Calculations on orthorhombic WMoTe$_{4}$ (tungsten molybdenum telluride) in Pmmn, No. 59 with vdW-DF-cx yield a density of 8.56 g/cm3 and an energy relative to competing phases of 28 meV atom⁻¹. Calculations on triclinic Ba$_{2}$Th$_{3}$O$_{8}$ (barium thorium oxide) in P-1, No. 2 with HSE06 yield a net magnetization of 0.00 μB per atom. With r2SCAN, we obtain for orthorhombic NaCu$_{3}$O$_{4}$ (sodium copper oxide) in Pmmm, No. 47 a bulk modulus K of 110 GPa. Calculations on monoclinic AgCuS$_{4}$Sb$_{2}$ in C2/c, No. 15 with HSE06 yield a calculated band gap of 2.11 eV. Calculations on a (0001)-oriented surface of trigonal Al$_{5}$As$_{3}$S$_{3}$ in P3m1, No. 156 with r2SCAN+rVV10 yield a surface formation energy of 0.13 J/m². Calculations on hexagonal AuReN$_{2}$ (gold rhenium nitride) in P6$_{3}$/mmc, No. 194 with r2SCAN yield a density of 14.55 g/cm3, an energy relative to competing phases of 0 meV atom⁻¹, an E$_{coh}$ of 5.18 eV per atom and a density of states at the Fermi level of 0.14 per eV per atom. Calculations on a (0001)-oriented surface of hexagonal In$_{2}$Zr$_{7}$N$_{8}$ (indium zirconium nitride) in P-6m2, No. 187 with r2SCAN yield an E$_{vac}$ − E$_{F}$ of 3.84 eV. With the study of doping limits (r2SCAN, against HSE06's band edges), we obtain for Cu7InAl6O14 in P63/m a lowest Fermi level attainable by p-type doping, referenced to the VBM of -0.55 eV. With r2SCAN+rVV10, we obtain for the (001) surface of RbLi2Bi3Se3S3 in C2/m a depth of the valence band maximum below the vacuum level in semilocal DFT of 2.34 eV and a χ (semilocal DFT) of 0.78 eV. With r2SCAN+U, we obtain for monoclinic V$_{4}$O$_{9}$ (vanadium oxide) in C2/m, No. 12 (remark: the magnetic order is undecided) a net magnetization of 0.15 μB per atom. With r2SCAN, we obtain for the (310) surface of SrTa2O6 in Pbcn a surface formation energy of 1.15 J/m². With BEEF-vdW against the same mixture relaxed again, we obtain for monoclinic Ca$_{7}$Mn$_{16}$BeAs$_{16}$ (calcium manganese beryllium arsenide) in Pm, No. 6 (compare: mixture) a BEEF-vdW decomposition energy ΔE$_{d}$ (compound minus competing-phase mixture) of 40 meV atom⁻¹. With r2SCAN, we obtain for monoclinic Hf$_{26}$N$_{35}$ (hafnium nitride) in C2/m, No. 12 a shear modulus of 113 GPa and a Young's modulus (Y) of 283 GPa. Calculations on monoclinic Ag$_{8}$K$_{2}$O$_{20}$Rb$_{5}$V$_{5}$ in C2, No. 5 with r2SCAN+rVV10 yield a ΔH$_{f}$ of -1.81 eV per atom. Calculations on the (111) surface of Li2NiGe in F-43m (slab: large) with BEEF-vdW, on RPBE's structures yield an adsorption energy ΔE_H calculated with the BEEF-vdW functional of -0.26 eV, an adsorption energy ΔE_N calculated with the BEEF-vdW functional of 0.38 eV and a hydrogen adsorption energy minus nitrogen adsorption energy with the BEEF-vdW functional of -0.64 eV. With HSE06, we obtain for Gd2CrSiO8 in I-4m2 a calculated band gap of 2.30 eV. With r2SCAN, we obtain for tetragonal Pd$_{2}$Pt$_{2}$Be$_{3}$ intermetallic in I4/mmm, No. 139 a net magnetization of 0.00 μB per atom. With r2SCANh, we obtain for triclinic BeIn$_{7}$O$_{32}$SV$_{7}$ in P1, No. 1 a ΔH$_{f}$ of -2.22 eV per atom. Calculations on OsSi2P4 in Pc with DD-r2SCANH with spin-orbit coupling yield a calculated band gap of 1.32 eV. With r2SCAN, we obtain for the (210) surface of Co4Ge3As in Pmn21 an E$_{vac}$ − E$_{F}$ of 4.89 eV. Calculations on B2 AlPt in Pm-3m, No. 221 with r2SCAN yield a ΔH$_{f}$ of -0.98 eV per atom. In the lab, AlPt (P213) shows a formation enthalpy of -47.95 kcal/mol (298 K). Calculations on Ta6FeIr in Pm-3 with r2SCAN yield a bulk modulus K of 227 GPa. With HSE06, we obtain for triclinic LiAlSiTeSe3 in P1, triclinic a calculated E$_{g}$^dir of 3.25 eV and a bandgap calculated with spin–orbit coupling (SOC) of 2.87 eV. With r2SCAN, we obtain for a (301)-oriented surface of tetragonal AgInSe$_{4}$Si in I-4, No. 82 a surface formation energy of 0.39 J/m².